First-principles data

the gas-phase WO2Cl2 + AlH3 ligand-exchange product complex before dissociation into WH(O)2Cl and AlH2Cl (spin singlet) was studied in ωB97M-V//ωB97X-D3(BJ) (remark: not checked against measurements), where its enthalpy change from the free reactants at 298 K equals -157.7 kJ mol⁻¹. Within r²SCAN+rVV10, ZrO2 (polar orthorhombic Pca2₁) doped with Sr on 3.12% of the cation sublattice and charge-balanced by vacancies on 1.56% of O sites (film orientation (001), +3% biaxial strain, single quasi-random Zr31SrO63 supercell, lowest unconstrained path located for switching 32 formula units) (remark: not checked against measurements; the path passes a structure below both polar states; its saddle is one of uniform reversal) is found to have an activation barrier for ferroelectric switching of 10.4 meV per formula unit. the W/o-Hf0.5Zr0.5O2/W stack in short circuit ((001)-oriented Pca2_1 film, (110)-oriented metal) (8 cation planes thick, ordered alloy, bcc W strained to fit the film, abrupt single-domain model, polarization counted from cubic fluorite, with 1/2 F added for each outermost cation at its top interface, polarized away from the top interface, at the interface that the polarization points away from) was studied in r²SCAN+rVV10 (remark: not checked against measurements), where its height of the film's outermost O atom relative to its last cation plane equals 1.80 angstrom. Within DD-RSH-CAM, Ru at an interstitial site in ferroelectric lithium niobate (remark: a lower state may be missing; the guest may have taken a host atom's site; this method missed its lab check on levels) is found to have a ZPL (h⁺ capture at q = +3) of 3.31 eV, a reorganisation energy λ for hole capture by a centre of charge +3 of 1.09 eV, an average phonon energy for hole capture in charge state +3 of 72 meV, a HR factor S, lower limit (h⁺ capture, charge state +3) of 15.1, a ΔEb (classical, nonradiative hole capture, q = +3) of 1.14 eV and a PL band maximum ħω_max for radiative capture of a VBM hole in charge state +3 of 2.23 eV. Within r²SCAN on r²SCAN+rVV10 geometries, one N2 molecule in glassy Al2SiO5 (at one supercell's bottleneck, ringed by 3 Al, 3 Si and 6 O atoms and centred 1.95 Å from the nearest atom of the empty host, with a closest N–O contact of 2.25 Å) (remark: not checked against measurements; a learned potential made the glass; bonds of the glass change; counted from a lower form of the glass; the top is approximate, as no saddle converged) is found to have a diffusion activation energy ED (maximum along the most favourable pathway through the glass, measured from the most stable site) of 2.37 eV. Within r2SCAN, a Ga atom (bonded to 5 O; 2.57 Å from the defect) at interstitial H (charge -1; as a hydroxyl; nearest metals Ga at 2.5 Å, Ga at 2.6 Å, Zn at 2.6 Å, In at 2.7 Å and Ga at 2.8 Å) in amorphous InGaZnO4 (cooled at 270 K/ps) (remark: such values missed their lab check; a learned potential made the glass; it may ionize in a larger cell; metals trap two of the electrons, and in HSE06 such forms are almost never as stable as charge +1; includes a lasting rearrangement of the glass) is found to have a ⁷¹Ga NMR quadrupolar coupling parameter C_Q of 27.8 MHz and a η (EFG) of 0.18. Ge on Al's site next to a vacancy of O in alpha-Al2O3 (space group R-3c) (in its lowest form at each charge) was studied in DD-r²SCAN (remark: not checked against measurements), where its ε(0/1-) − Ev equals 7.45 eV, its pressure coefficient of the (0/-1) transition level relative to the valence band maximum equals 25 meV/GPa and its pressure coefficient of the (0/-1) transition level relative to the conduction band, as depth below the CBM equals 26 meV/GPa. The reaction O-H* + MoO2Cl2 → O-MoOCl2(OH)* on dimerized Si(100)-(2×1) slab bearing one OH per dimer along one side of the row and one H per dimer along the other (lateral cell area: 1.18 nm²) was studied in HSE06-D3(BJ)//r²SCAN+rVV10 (remark: not checked against measurements), where its final-state energy with products adsorbed, relative to reactants at infinite separation equals -0.97 eV.